First-principles data

[Fe(H2O)6]³⁺(aq) ⇌ [Fe(OH)(H2O)5]²⁺(aq) + H⁺(aq) was studied in r2SCAN-D4/SMD//B3LYP-D4 with no outer waters and a literature proton hydration energy (remark: the same calculation in ωB97M-V/SMD missed its lab check; the method's mean absolute error on like measurements is 4.0 log units), where its pKa (25 °C) equals -8.7.

the aqueous equilibrium [Ru(NH2OH)(H2O)5]³⁺ ⇌ [Ru(NH2OH)(OH)(H2O)4]²⁺ + H⁺ (ligand, in any protonation state: hydroxylamine) was studied in PBE0-D3(BJ)/SMD//B3LYP-D4 with no outer waters and a literature proton hydration energy (remark: the same calculation in ωB97M-V/SMD missed its lab check; the method's mean absolute error on like measurements is 4.1 log units), where its pKa (25 °C) equals -4.4.

Within ωB97M-V/SMD//B3LYP-D4 with no outer waters and a literature proton hydration energy, the acid dissociation [CoF(H2O)5]⁺ ⇌ [CoF(OH)(H2O)4] + H⁺ in water (remark: this method missed its lab check; the method's mean absolute error on like measurements is 4.1 log units) is found to have a pKa (25 °C) of 10.7 and a standard Gibbs energy of reaction (Δ_rG°) at 25 °C of 61.3 kJ mol⁻¹.

Within ωB97M-V/SMD//B3LYP-D4 with 12 explicit outer waters, the acid dissociation [Cu(HSO4)(H2O)5]⁺ ⇌ [Cu(SO4)(H2O)5] + H⁺ in water (ligand, in any protonation state: sulfate) (remark: this method missed its lab check; the method's mean absolute error on like measurements is 1.6 log units) is found to have a pKa (25 °C) of -2.5 and a standard Gibbs energy of reaction (Δ_rG°) at 25 °C of -14.5 kJ mol⁻¹.

Within PBE0-D3(BJ)/SMD//B3LYP-D4 with no outer waters and a literature proton hydration energy, the aqueous equilibrium [NbOF4(H2O)]⁻ ⇌ [NbOF4(OH)]²⁻ + H⁺ (remark: the same calculation in ωB97M-V/SMD missed its lab check; the method's mean absolute error on like measurements is 4.1 log units) is found to have a pKa (25 °C) of 11.8.

Within DLPNO-CCSD(T)/CBS//B3LYP-D4 plus ωB97M-V/SMD solvation with no outer waters and a literature proton hydration energy, the aqueous equilibrium C4H15N3²⁺ ⇌ C4H14N3⁺ + H⁺ (ligand, in any protonation state: diethylenetriamine) (remark: the same calculation in ωB97M-V/SMD missed its lab check; the method's mean absolute error on like measurements is 3.2 log units) is found to have a pKa (25 °C) of 7.5.

Within LC-ωPBE-D3(BJ)/SMD//B3LYP-D4 with no outer waters and a literature proton hydration energy, Zn(CH2N5)(H2O)5+ = Zn(CH2N5)(OH)(H2O)2 + 2 H2O + H+ (aqueous) (ligand, in any protonation state: 5-aminotetrazolate) (remark: the same calculation in ωB97M-V/SMD missed its lab check; the method's mean absolute error on like measurements is 4.1 log units) is found to have a pKa (25 °C) of 7.0.

Within ωB97M-V/SMD//B3LYP-D4 with 12 explicit outer waters plus a DLPNO-CCSD(T) correction found without them, the acid dissociation [HfCl(OH)3(H2O)2] ⇌ [HfCl(OH)4(H2O)]⁻ + H⁺ in water (remark: the same calculation in ωB97M-V/SMD missed its lab check; the method's mean absolute error on like measurements is 1.9 log units) is found to have a pKa (25 °C) of 5.9.